Simulation summary

ZrSiC2 (P63mc), +3% biaxial strain in the (0001) plane / PBEsol (remark: doubtful) / mean electronic relative permittivity 13.63 / long-wavelength refractive index (mean over directions) 3.691
Al2InSc3N6 (No. 8), -1.5% biaxial strain in the (001) plane / r2SCAN+D3(BJ) / mean electronic relative permittivity 7.495 / long-wavelength refractive index (mean over directions) 2.738
rutile MgF2 (P42/mnm), -2% biaxial strain in the (001) plane / PBEsol / mean electronic relative permittivity 2.040 / long-wavelength refractive index (mean over directions) 1.428 / birefringence (extraordinary less ordinary index) 0.017 [measured: unstrained MgF2 (P42/mnm): size of the birefringence 0.012 (single crystal, green light, optically positive); unstrained MgF2 (rutile, P42/mnm): electronic permittivity 1.91; unstrained MgF2 (tetragonal, P42/mnm): refractive index 1.38 (anisotropic)]
Se2S (No. 5), -3% biaxial strain in the (001) plane, other dimensions held / PBE+D3(BJ) (remark: doubtful) / mean electronic relative permittivity 16.34 / long-wavelength refractive index (mean over directions) 4.042